At the HSE06 level, a neutral aluminum monovacancy (V_Al) (next to 6 Al, 2 Au and 2 Pd) in Al6 Au2 Pd1 (C2/m) (periodic cell with 45 atoms) shows a N(E) within ~0.4 eV of EF of 0.293 states/eV per atom.
At the r2SCAN level, the (001) surface of Fe4Pd4Ni (I4/mmm) (5.4 Å film) shows a net spin moment of 1.6 μB/atom.
According to PET-OMat-S (machine-learned potential), the (100) surface of Hf2AlSi2 (Immm) (7.7 Å film) has an E_surf of 1.7 J m-2.
At the HSE06 level, the Al1 Mg2 Pd1(0001) surface (P6_3/mmc) (t_film = 12.9 Å) shows a computed Eg of 0.0 eV.
At the MS-PBEl level, a silicon dopant on a germanium site (Si_Ge) in germanium disulfide (I-42d) (on 1 of 16 sublattice sites) (remark: doubtful: it includes the strain energy of another functional's geometry) shows a substitution energy of -1.0 eV.
At the PBEsol level, a neutral germanium monovacancy (V_Ge) in Ge1 Mo1 O4 (I4_1md) (periodic cell with 24 atoms) shows a N(E) within ~0.4 eV of EF of 0.317 states/eV per atom, a degree of spin polarisation around EF of 11.32 %, a total spin moment per cell of 2.627 Bohr magnetons and a largest atomic spin magnetic moment of 0.706 Bohr magnetons.
According to r2SCAN, Mo11 Ti1 (Cmmm) has a mean atomic volume of 16 A^3/atom.
At the r2SCAN level, the Al3 Mn2 Ni1(110) surface (P4/mmm) (t_film = 3.9 Å) (remark: doubtful) shows a N(E) within ~0.2 eV of EF of 0.515 states/eV per atom and a degree of spin polarisation around EF of -13.11 %.